Simulation summary

HSE06 on r²SCAN geometries gives an In atom (bonded to 5 O at 2.10 to 2.21 Å) in amorphous InGaZnO4 of low density (4.75 g/cm³) (defect-free, quenched sample 4) (remark: such values missed their lab check, which had only other elements; a learned potential made the glass) an indium-115 quadrupolar coupling C_Q of -186 MHz.